First-principles data

r2SCAN gives Ba2Pt4CuAs3 [P-4m2, #115] an interband contribution to ε_2 at 0.5 eV of 34, an interband contribution to ε_2 at 0.75 eV of 20, an interband contribution to ε_2 at 1 eV of 16, an interband contribution to ε_2 at 1.25 eV of 13, an interband contribution to ε_2 at 1.5 eV of 14 and an interband contribution to ε_2 at 2 eV of 13. r2SCAN predicts that Li5Mg2Ag5 [C2/m] has an interband contribution to ε_2 at 3 eV of 3.7 and an interband contribution to ε_2 at 5 eV of 2.6. r2SCAN predicts that La8CuIn2 [C2/m] has an interband contribution to ε_2 at 0.5 eV of 84, an interband contribution to ε_2 at 0.75 eV of 58, an interband contribution to ε_2 at 1 eV of 45, an interband contribution to ε_2 at 1.25 eV of 38, an interband contribution to ε_2 at 1.5 eV of 34 and an interband contribution to ε_2 at 2 eV of 24. r2SCAN gives Ca3Ga4Ge2 [P-62m, #189] an interband contribution to ε_2 at 0.5 eV of 32, an interband contribution to ε_2 at 0.75 eV of 24, an interband contribution to ε_2 at 1 eV of 25, an interband contribution to ε_2 at 1.25 eV of 28, an interband contribution to ε_2 at 1.5 eV of 37 and an interband contribution to ε_2 at 2 eV of 33. r2SCAN gives Ti8Pd3Ag [P4/mmm, #123] an interband contribution to ε_2 at 3 eV of 11 and an interband contribution to ε_2 at 5 eV of 9.7. r2SCAN predicts that Ba2ZnIn4Al3 [P-4m2, #115] has an interband contribution to ε_2 at 0.5 eV of 48, an interband contribution to ε_2 at 0.75 eV of 28, an interband contribution to ε_2 at 1 eV of 20, an interband contribution to ε_2 at 1.25 eV of 20, an interband contribution to ε_2 at 1.5 eV of 24 and an interband contribution to ε_2 at 2 eV of 27. r2SCAN predicts that Sr2Pd3InAs4 [P-4m2, #115] has an interband contribution to ε_2 at 0.5 eV of 58, an interband contribution to ε_2 at 0.75 eV of 29, an interband contribution to ε_2 at 1 eV of 23, an interband contribution to ε_2 at 1.25 eV of 18, an interband contribution to ε_2 at 1.5 eV of 13 and an interband contribution to ε_2 at 2 eV of 10. r2SCAN predicts that La2RuAu [P2/m, #10] has an interband contribution to ε_2 at 0.5 eV of 26, an interband contribution to ε_2 at 0.75 eV of 24, an interband contribution to ε_2 at 1 eV of 24, an interband contribution to ε_2 at 1.25 eV of 33, an interband contribution to ε_2 at 1.5 eV of 31 and an interband contribution to ε_2 at 2 eV of 27. r2SCAN predicts that Sr2MgAg4Al3 [P-4m2, #115] has an interband contribution to ε_2 at 0.5 eV of 79, an interband contribution to ε_2 at 0.75 eV of 37, an interband contribution to ε_2 at 1 eV of 26, an interband contribution to ε_2 at 1.25 eV of 26, an interband contribution to ε_2 at 1.5 eV of 18 and an interband contribution to ε_2 at 2 eV of 9.9. r2SCAN gives Ti5Mn4Ag [P4/mmm, #123] an interband contribution to ε_2 at 0.5 eV of 69, an interband contribution to ε_2 at 0.75 eV of 53, an interband contribution to ε_2 at 1 eV of 37, an interband contribution to ε_2 at 1.25 eV of 29, an interband contribution to ε_2 at 1.5 eV of 24 and an interband contribution to ε_2 at 2 eV of 24. r2SCAN gives Y4MgAu5 [P4/mmm, #123] an interband contribution to ε_2 at 3 eV of 6.7 and an interband contribution to ε_2 at 5 eV of 6.8. r2SCAN predicts that Sr2PdAu3Sn4 [P-4m2, #115] has an interband contribution to ε_2 at 0.5 eV of 56, an interband contribution to ε_2 at 0.75 eV of 35, an interband contribution to ε_2 at 1 eV of 25, an interband contribution to ε_2 at 1.25 eV of 25, an interband contribution to ε_2 at 1.5 eV of 15 and an interband contribution to ε_2 at 2 eV of 9.7. r2SCAN gives ScMgPd2 [P4/mmm, #123] an interband contribution to ε_2 at 0.5 eV of 56, an interband contribution to ε_2 at 0.75 eV of 21, an interband contribution to ε_2 at 1 eV of 13, an interband contribution to ε_2 at 1.25 eV of 11, an interband contribution to ε_2 at 1.5 eV of 10 and an interband contribution to ε_2 at 2 eV of 10. r2SCAN gives elemental chromium (Cr) [Im-3m, #229] an interband contribution to ε_2 at 3 eV of 23 and an interband contribution to ε_2 at 5 eV of 13. r2SCAN gives YSc5S6 [C2/m] an interband contribution to ε_2 at 0.5 eV of 12, an interband contribution to ε_2 at 0.75 eV of 3.9, an interband contribution to ε_2 at 1 eV of 2.2, an interband contribution to ε_2 at 1.25 eV of 1.8, an interband contribution to ε_2 at 1.5 eV of 1.6 and an interband contribution to ε_2 at 2 eV of 1.7. r2SCAN gives ordered Mg0.5Zn0.5Al2 [Pmmm, #47] an interband contribution to ε_2 at 0.5 eV of 137, an interband contribution to ε_2 at 0.75 eV of 77, an interband contribution to ε_2 at 1 eV of 52, an interband contribution to ε_2 at 1.25 eV of 38, an interband contribution to ε_2 at 1.5 eV of 35 and an interband contribution to ε_2 at 2 eV of 28.